## ZrRu2Sb in #123
HSE06 results
density of states within about 0.2 eV of the Fermi level: 0.248 states/eV per atom
mean Fermi velocity: 5.833 10⁵ m/s

## Ga2Se2S in #8
rVV10 results
volume: 23 Å³ per atom

## TlScF6 in #148, +2.4% uniaxial strain along [0001]
WC results
volume: 16 Å³ per atom

## BaAgN2 in P4/mmm, on the lattice of BaAgO2
PBEsol results
resistivity times mean free path, ρλ (in the basal plane): 7.055 10⁻¹⁶ Ω m²
resistivity times mean free path, ρλ (along c): 12.24 10⁻¹⁶ Ω m²

## Ta3Ru in #71
optB86b-vdW results
density of states within about 0.2 eV of the Fermi level: 0.564 states/eV per atom
mean Fermi velocity: 4.998 10⁵ m/s

## purple plague (AuAl2) in Fm-3m
r²SCAN results
formation energy: -0.5 eV per atom
expt.: formation enthalpy = -30.2 kcal/mol, or -0.437 eV/atom (298 K)

## alpha-Ta2C, +0.8% biaxial strain in the (11-20) plane
LDA results
remark: doubtful
mean Fermi velocity: 3.853 10⁵ m/s

## Mg2HfTiO6 in R3, +1.5% uniaxial strain along [0001]
r²SCAN results
static dielectric constant: 21